First-principles data

| Crystal | Functional | Remark | Hole barrier [eV] |
|---|---|---|---|
| Ti3Ru on amorphous ZrO2 | r²SCAN with HSE06 band edges | a learned potential made the glass; doubtful | 4.10 |
| La3Ir on amorphous HfO2 | r²SCAN with HSE06 band edges | a learned potential made the glass; doubtful | 4.58 |
| a-Tb2O3 in contact with 4H-SiC | r²SCAN with hybrid band edges | a learned potential made the glass; 4f levels left out | 2.43 |
| a-HfO2 with an Ir3Zr overlayer | r²SCAN with HSE06 band edges | a learned potential made the glass; doubtful | 3.49 |